{"formula": "Ta4WTiC6(010) surface", "sg": "C2/m, #12", "case": "9.4-Å-thick slab", "xc": "GGA-PBE", "mean nearest-neighbour (NN) spacing [Å]": 2.144, "geometric slab thickness excluding atomic radii [Å]": 7.870, "smallest interatomic separation [Å]": 2.089}
{"formula": "Ga2BSbAs2(11-20) surface", "sg": "P3m1, #156", "case": "9.7-Å-thick slab", "xc": "DFT-LDA", "remark": "doubtful: it includes the strain energy of another functional's geometry", "surface energy σ [J/m2]": 0.82}
{"formula": "delta-dinickel silicide(010) surface", "case": "5.6-Å-thick slab", "xc": "GGA-PBE", "remark": "doubtful: it includes the strain energy of another functional's geometry", "surface energy σ [J/m2]": 2.08}
{"formula": "silver bismuth sulfide (AgBiS2)", "sg": "R-3m, #166", "case": "neutral silver on the bismuth site, 28-atom cell, chemical potentials of the pure elements", "xc": "GGA-PBE", "defect formation energy [eV]": 1.39}
{"formula": "ordered Mg0.5Cd0.5Se(11-20) surface", "sg": "P3m1, #156", "case": "8.6-Å-thick slab", "xc": "GGA-PBE", "E_vac − E_VBM [eV]": 6.07}
{"formula": "Zr6CoInSb", "sg": "P-62m", "xc": "GGA-PBEsol", "enthalpy of formation [eV/atom]": -0.45}
{"formula": "NiCuAl", "sg": "F-43m", "case": "(110) surface, 9.9 Å film", "xc": "DFT-LDA", "workfunction [eV]": 4.56}
{"formula": "AlN", "sg": "Fm-3m", "case": "(001) surface, 16.2 Å film", "xc": "PBE+D4", "electron affinity χ [eV]": 1.25, "experiment": "AlN (wurtzite, P63mc): electron affinity 1.9 eV (298 K)"}
{"formula": "TaNb3AsP3", "sg": "Cm, #8", "case": "germanium replacing phosphorus (site 3 of 3), 1-in-9 replacement", "xc": "r²SCAN", "a-axis length [Å]": 12.01, "unit cell dimension b [Å]": 3.379, "cell parameter along the c axis [Å]": 6.764, "doped-site bond distance d_avg, averaged over the 6 nearest neighbours [Å]": 2.599, "relative change in volume per atom [%]": 0.938}
{"formula": "Bi3TeSe2", "sg": "P3m1", "xc": "HSE", "computed E_LUMO − E_HOMO [eV]": 0.000}
{"formula": "Cd2AsBr(11-20) surface", "sg": "P3m1, #156", "case": "8.9-Å-thick slab", "xc": "GGA-PBEsol", "computed smallest valence-to-conduction band gap at the same k-point [eV]": 0.820}
{"formula": "ordered AlP0.5Sb0.5(11-20) surface", "sg": "R3m, #160", "case": "6.2-Å-thick slab", "xc": "GGA-PBEsol", "surface energy σ [J/m2]": 0.72}